First-principles data

harmonic transition-state theory on r2SCAN+rVV10//rev-vdW-DF2 gives scission of surface-bound MoN(CO) into surface-bound MoN and CO on Mo(110) (remark: the same calculation in rev-vdW-DF2 missed its lab check on barriers; the saddle is mainly another motion than the bond's breaking) a log10 kf(200 °C) in s⁻¹ of 7.1, a log10 kf(300 °C) in s⁻¹ of 8.3, a log10 kf(400 °C) in s⁻¹ of 8.9 and a base-10 logarithm of the per-site reverse rate constant in s⁻¹ at 300 °C and unit coverages of 13.0.
harmonic transition-state theory on RPBE//rev-vdW-DF2 predicts that the reaction Ru(EtCp)2* → Ru(cyclo[C(CHCH3)CHCHCHCH])(EtCp)* + H* on Ru(10-11) (remark: the reactant is unbound in this method, so this means little) has a log10 kf(200 °C) in s⁻¹ of 7.2, a log10 kf(300 °C) in s⁻¹ of 8.2 and a log10 kf(400 °C) in s⁻¹ of 8.9.